Q: What does PBEsol give for fluorite-type SiO2?
A: The ΔE (vs. P3221 phase) is 1141 meV atom⁻¹.